First-principles data

clean (111) facet of Pt, HfCl4 adsorbed on a full inhibitor layer of aniline (bound by aniline → aniline*; 1.8 per nm²), less one molecule per cell,, surface cell area 1.67 nm² by r²SCAN+rVV10 -> shortest distance from the molecule's Cl to the surface's Pt 2.49 Å, shortest distance from the molecule's Hf to the surface's Pt 2.67 Å, height of the precursor's Hf above the undisturbed layer's top heavy atom -0.5 Å, net Bader charge of the adsorbed molecule -0.15 e